Computed values

rhombohedral Fr₄ZnP₂ (R3̄m, rhombohedral), V_Zn⁰, 28-atom cell by r²SCAN → average nearest-neighbor outward relaxation at the defect site 0.194 Å, maximum change in position of a host atom 0.194 Å
(101̄0)-oriented hexagonal Mg₂Co₃Ga surface (P6₃/mmc, hexagonal), 12.6 Å film by PBEsol → workfunction 3.89 eV
(110)-oriented Heusler TaCo₂Ga surface, 4.2 Å film by r²SCAN → near-Fermi-level density of states (DOS, window half-width ≈ 0.2 eV) 0.920 states/eV per atom, spin polarization near the Fermi level 15.18 %, highest spin magnetic moment among all atomic sites 0.745 Bohr magnetons
Mg2Y2Cu (Ibam), (100) surface, 12.7 Å film by r²SCAN → workfunction 2.85 eV
monoclinic Sb₆S₄Se₂Te₃ (Cm, monoclinic), sheet, 2 layers by rVV10 (remark: doubtful) → ionization potential 4.99 eV
(111)-oriented cubic Li₂PtH₆ surface (Fm3̄m, cubic), 7.6 Å film by PBEsol → surface energy 0.19 J/m2
monoclinic KNaCdSnS₄ (C2, monoclinic) by HSE06 → theoretical band gap 3.05 eV
orthorhombic TaVCu (Cmmm, orthorhombic) by r²SCAN → near-Fermi-level density of states (DOS, window half-width ≈ 0.4 eV) 0.822 states/eV per atom, enthalpy of mixing ΔH_mix from the Fmmm end members V₂Cu and Ta₂Cu 18.38 meV/atom
(112̄0)-oriented trigonal LiBaInCl₆ surface (P312, trigonal), 9.9 Å film by HSE06 → average nearest-neighbour interatomic distance 2.492 Å, separation of the film's two opposite outermost atomic planes 9.274 Å, smallest interatomic separation 2.272 Å
(010)-oriented orthorhombic AgCu₅ surface (Cmmm, orthorhombic), 21.9 Å film by r2SCAN+SOC → workfunction 4.43 eV
Pt4PdZn5 (P4/mmm), (110) surface, 8.0 Å film by HSE06 (remark: doubtful: it includes the strain energy of another functional's geometry) → surface energy 1.66 J/m2
cubic NiAlGe (F4̄3m, cubic), Zn_Ni, 1 in 8 by HSE12s → near-Fermi-level density of states (DOS, window half-width ≈ 0.4 eV) 0.225 states/eV per atom
trigonal BaSrAg₂Zn₂ (P3̄m1, trigonal) by PBEsol → lowest q = 0 optical phonon frequency ν_opt (minus sign if imaginary) 62.85 cm^-1
MgBi2O6 (P42/mnm), Ga substituting for Mg, 1 in 4 by r²SCAN → energy of substitution 1.15 eV
hexagonal YNi₃AlB (P6/mmm, hexagonal) by r²SCAN → near-Fermi-level density of states (DOS, window half-width ≈ 0.4 eV) 0.542 states/eV per atom
AcFBrI, sheet by r2SCAN+rVV10 (remark: doubtful) → conduction band minimum below the vacuum level 2.84 eV
(110)-oriented cubic TiTcCoSn surface (F4̄3m, cubic), 4.3 Å film by AM05 → near-Fermi-level density of states (DOS, window half-width ≈ 0.2 eV) 1.171 states/eV per atom, spin polarization near the Fermi level -26.83 %, highest spin magnetic moment among all atomic sites 0.389 Bohr magnetons
orthorhombic ordered Sn₀.₅Ge₀.₅O₂ (Cmmm, orthorhombic), Al_Sn, 25% Al by MS0 (remark: doubtful) → total spin magnetic moment of the cell 0.185 Bohr magnetons, highest spin magnetic moment among all atomic sites 0.063 Bohr magnetons
rhombohedral Na₃SmBr₆ (R3̄, rhombohedral) by PBEsol → near-Fermi-level density of states (DOS, window half-width ≈ 0.2 eV) 0.819 states/eV per atom, spin polarization near the Fermi level 100 %, highest spin magnetic moment among all atomic sites 5.205 Bohr magnetons
orthorhombic Pt₂Pd₅Al (Pbam, orthorhombic), V_Al⁰, 32-atom cell by r2SCAN+SOC → near-Fermi-level density of states (DOS, window half-width ≈ 0.4 eV) 1.038 states/eV per atom
(110)-oriented cubic MnRuNiGa surface (F4̄3m, cubic), 6.2 Å film by PBEsol → surface energy 2.10 J/m2
trigonal CsAgTeCl₆ (P312, trigonal) by HSE06 → theoretical band gap 3.74 eV
tetragonal Mg₆VFeO₈ (P4/mmm, tetragonal), neutral antisite vanadium on the Mg sublattice (site 1 of 3), 32-atom cell by r²SCAN → total spin magnetic moment of the cell 16.45 Bohr magnetons, highest spin magnetic moment among all atomic sites 3.458 Bohr magnetons
trigonal Mg₃Cd₂ZnS₆ (P3m1, trigonal), Al_Zn, 1 in 4 by HSE06 (remark: doubtful: it includes the strain energy of another functional's geometry) → energy of substitution 0.89 eV
trigonal Ca₂Au₂PSb (P3m1, trigonal) by r2SCAN+SOC (remark: doubtful) → near-Fermi-level density of states (DOS, window half-width ≈ 0.4 eV) 0.226 states/eV per atom
(010)-oriented monoclinic Mg₃Se₂Te surface (Cc, monoclinic), 19.4 Å film by HISS → theoretical band gap 3.72 eV
Zr₆PS₉Te₂, sheet, far pair by r²SCAN (remark: doubtful: the reference from which the result counts may be unsound) → pair interaction energy (negative = attractive) -0.648 eV
pyrite-type SnO₂, Te_Sn, 1 in 8 by SOGGA11-X → theoretical width of the largest electronic gap close to EF 4.087 eV, theoretical energy separation between the highest filled and lowest empty states 4.087 eV [measured: SnO2 (P42/mnm): band gap = 3.6 eV (n-type)]
orthorhombic Zr₂O (Pnnm, orthorhombic) by OFR2 (remark: doubtful: it includes the strain energy of another functional's geometry) → E_form -1.91 eV atom⁻¹
monoclinic CaMg₈Pd₄ (C2/m, monoclinic) by r²SCAN → near-Fermi-level density of states (DOS, window half-width ≈ 0.4 eV) 0.412 states/eV per atom
Pd2Zn3Al2 (C2/m) by r²SCAN → cell volume per atom 14.2 Å³ per atom
(010)-oriented monoclinic Cs₂OsO₂F₄ surface (C2/m, monoclinic), 6.3 Å film by HSEsol+SOC → theoretical band gap 3.13 eV